Crystal & Theory & Remark & Result \\
\hline
Ia-3 yttrium oxide (110)/Ia-3 gadolinium oxide (110) & r2SCAN+rVV10 & - & work of separation 2.99 J/m²; shortest distance across 2.24 Å; interface dipole 0.255 eV \\
R-3 nickel titanate (0001)/F-43m aluminum antimonide (111)B & r2SCAN+rVV10 & - & work of separation 1.67 J/m²; shortest distance across 1.80 Å; interface dipole -0.914 eV \\
R-3m GST124 (0001)/I4_1/amd titanium dioxide (101) & r2SCAN+rVV10 & - & work of separation 0.273 J/m²; shortest distance across 3.03 Å; interface dipole -0.547 eV \\
Fd-3m Ge(111) on Pnma BiCuS2(100), fit 2 & r2SCAN+rVV10 & - & work of separation 1.62 J/m²; shortest distance across 2.26 Å; interface dipole 0.877 eV \\
Im-3m tungsten (111)/P6_3mc magnesium telluride (10-10) & r2SCAN+rVV10 & this method failed a lab check: work of separation & work of separation 1.91 J/m² \\
F-43m boron arsenide (110)/Pnma lanthanum scandate (001) & r2SCAN+rVV10 & - & work of separation 1.98 J/m²; shortest distance across 1.45 Å; interface dipole 2.17 eV \\
Fm-3m aluminum (111)/P-3m1 Ba5Ta4O15 (0001), fit 2 & r2SCAN+rVV10 & this method failed a lab check: work of separation & work of separation 0.536 J/m² \\
P-3m1 lanthanum oxide (0001)/P-42_1m barium trisulfide (101) & r2SCAN+rVV10 & - & work of separation 0.618 J/m²; shortest distance across 2.50 Å; interface dipole 0.308 eV \\
F-43m gallium arsenide (110)/I4_1/amd titanium dioxide (112) & r2SCAN+rVV10 & - & work of separation 0.295 J/m²; shortest distance across 1.86 Å; interface dipole -0.276 eV \\
Fddd TiGe2(010) on P63/mmc MoS2(0001) & r2SCAN+rVV10 & this method failed a lab check: work of separation & work of separation 0.367 J/m² \\
Fm-3m Au(111) on Fm-3m RbH(100) & r2SCAN+rVV10 & this method failed a lab check: work of separation & work of separation 0.783 J/m² \\
F-43m aluminum phosphide (110)/R-3m KNdS2 (10-11), fit 3 & r2SCAN+rVV10 & - & work of separation 0.534 J/m²; shortest distance across 2.31 Å; interface dipole 2.04 eV \\
Cc gallium(III) selenide (010)/F-43m TbNiSb (110) & r2SCAN+rVV10 & - & work of separation 1.36 J/m²; shortest distance across 2.21 Å; interface dipole 0.899 eV \\
Fm-3m xenon (111)/P6_3/m silicon nitride (0001), fit 2 & r2SCAN+rVV10 & - & work of separation 0.286 J/m²; shortest distance across 3.26 Å; interface dipole -1.23 eV \\
Pm-3m ErMg (100)/Cmcm hafnium pentatelluride (010) & r2SCAN+rVV10 & - & work of separation 2.60 J/m²; shortest distance across 2.84 Å; contact potential -1.41 eV \\
film of titanium nitride (001) on ZrO2-ended cubic perovskite-structured barium zirconate (001) & r2SCAN+rVV10 & this method failed a lab check: a work of adhesion's change between two substrates & work of separation 0.900 J/m²; work of adhesion (at most twice the metal's surface energy) 0.902 J/m²; contact angle 120 degrees \\
Fm-3m Au(111) on I4/mcm Ba3SiO5(112) & r2SCAN+rVV10 & this method failed a lab check: work of separation & work of separation 0.544 J/m² \\
Fm-3m potassium selenide (111)/F-43m ErAuSn (110) & r2SCAN+rVV10 & - & work of separation 0.610 J/m²; shortest distance across 2.88 Å; interface dipole -2.93 eV \\
P4_2/nmc zirconia (100)/P4_2/mnm magnesium fluoride (100), fit 2 & r2SCAN+rVV10 & - & work of separation 1.15 J/m²; shortest distance across 1.96 Å; interface dipole -2.30 eV \\
Fm-3m HfO2(110) on Cmcm Ca3VN3(100) & r2SCAN+rVV10 & - & work of separation 1.27 J/m²; shortest distance across 2.09 Å; interface dipole 0.552 eV \\
Immm Na2PtO2 (001)/F-43m gallium arsenide (110) & r2SCAN+rVV10 & - & work of separation 0.354 J/m²; shortest distance across 3.13 Å; interface dipole -1.01 eV \\
Pnma TlAgTe (001)/Fm-3m magnesium sulfide (100) & r2SCAN+rVV10 & - & work of separation 0.353 J/m²; shortest distance across 2.72 Å; interface dipole 0.230 eV \\
P4/mmm CoPt (101)/Fm-3m LaMg3 (111) & r2SCAN+rVV10 & - & work of separation 3.15 J/m²; shortest distance across 2.56 Å; contact potential 1.41 eV \\
P43212 ZnP2(001) on Fd-3m Si(110), fit 2 & r2SCAN+rVV10 & - & work of separation 1.32 J/m²; shortest distance across 2.29 Å; interface dipole -0.834 eV \\